formula & symmetry & system & theory & remark & result \\
\hline
YMgNO & P4/mmm, #123 & - & GGA-PBEsol & doubtful & m$_h$* (harmonic average over directions) 0.305 m₀ \\
MoWSi$_2$C$_4$ & P3m1, #156 & - & HISS & - & average volume per atom 11.2 Å³/atom \\
1T-PtSe$_2$ & - & applied [11$\bar{2}$0]–[0001] shear of +2.25% & HSE06+D3(BJ) & doubtful: it relaxed to a cell whose proportions differ from the given one's by over 8% & lowest optical-branch frequency at the BZ center (negative for an imaginary mode) 187.3 cm⁻¹ \\
SnBr$_2$ & C2/m, #12 & [100] axis strained uniaxially by -0.75% & r²SCAN+rVV10 & - & average volume per atom 31.1 Å³/atom \\
B$_3$GaP$_4$ & P3m1, #156 & - & GFN1-xTB (tight binding) & - & VRH shear modulus G 76.28 GPa; modulus of elasticity (Hill average) 189.2 GPa; second-order elastic constant C$_{11}$ 234.8 GPa; second-order elastic constant C$_{12}$ 56.08 GPa; second-order elastic constant C$_{13}$ 51.21 GPa; second-order elastic constant C$_{33}$ 312.7 GPa \\
HfCuPtPd & Pmmm & - & DFT-LDA & - & density of states within about 0.2 eV of the Fermi energy 0.828 states/eV per atom; ⟨v$_F$⟩ 2.954 10⁵ m/s \\
VTaGe & P4/nmm, #129 & - & r²SCAN & - & ρλ figure of merit for c-axis transport 14.10 10⁻¹⁶ Ω m² \\
Zn$_3$Ni$_3$Pt$_3$ZrHf$_2$ & Imm2, #44 & - & GGA-PBEsol & doubtful: the cell and its end members may not have kept one structure & enthalpy of mixing ΔH$_{mix}$ from the F$\bar{4}$3m end members HfPtNiZn and ZrPtNiZn 0.006 meV per atom \\
1T-VSe$_2$ & - & [0001] axis strained uniaxially by -2% & r²SCAN+D3(BJ) & - & average volume per atom 20.0 Å³/atom \\
Co$_2$LaSi$_2$ & Fmmm, #69 & - & DFT-LDA & - & calculated band gap E$_g$ 0.00 eV \\
SiBr$_4$ & I$\bar{4}$2m, #121 & - & rev-vdW-DF2 & - & lowest optical-branch frequency at the BZ center (negative for an imaginary mode) 40.64 cm⁻¹ \\
Nb$_3$W$_5$ & Pm, #6 & - & MACE-MPA-0 (machine-learned potential) & - & incompressibility 243 GPa \\
Ga$_3$Mg$_2$ & R$\bar{3}$m, #166 & - & PET-OMat-S (machine-learned potential) & - & second-order elastic constant C$_{44}$ 17.64 GPa; Poisson's ratio (Voigt–Reuss–Hill average) 0.371; aggregate compressional wave velocity V$_P$ 3.519 km s⁻¹; transverse sound velocity v$_t$ of the polycrystalline aggregate 1.593 km s⁻¹; Debye temperature derived from elastic moduli 198.0 K \\
V$_3$Ba$_2$O$_9$ & P2$_1$, #4 & - & MS-PBEl & - & largest local magnetic moment (spin contribution) 0.989 μ_B \\
AgCoTe$_4$ & P2/m, #10 & under 1 GPa & BEEF-vdW & - & density of states within about 0.2 eV of the Fermi energy 0.592 states/eV per atom \\
La2Ni3Ge & P-6m2 & +1% biaxial strain in the (0001) plane, other dimensions held & GGA-PBEsol & without LO-TO splitting & top zone-centre optical mode 236 cm⁻¹ \\
sinoite (Si$_2$N$_2$O) & - & applied [001]–[100] shear of +3.38% & MS-PBEl & - & E(ε) − E(0) 2.696 meV per atom; shearing stress (τ) 2.090 GPa \\
AuRbO$_2$ & C2/m, #12 & constrained to the KAuO$_2$ lattice & HSE & - & calculated E$_g$ (direct) 3.539 eV; median optical transition energy 8.660 eV \\
InO & I4/mmm, #139 & (001) biaxial strain, ε = +1% & GGA-PBEsol & - & E(ε) − E(0) 1.832 meV per atom; average in-plane stress (tensile positive) 1.707 GPa \\
HgAgPTe$_4$ & Pc, #7 & - & SevenNet-l3i5+D3(BJ) (machine-learned potential) & - & incompressibility 34 GPa \\
CdMgGe$_2$P$_3$As & P1, #1 & - & r²SCAN+D3(BJ)-ATM & - & calculated band gap E$_g$ 1.52 eV \\
AgPd$_2$V & P4/mmm, #123 & - & HSE & - & formation energy -0.21 eV per atom \\
Cu$_2$Zn$_3$V & P4/mmm, #123 & - & MS-PBEl & - & formation energy -0.09 eV per atom \\
GaCu$_2$Ca$_3$ & P4/mmm, #123 & - & GGA-PBEsol & without LO-TO splitting & top zone-centre optical mode 192 cm⁻¹ \\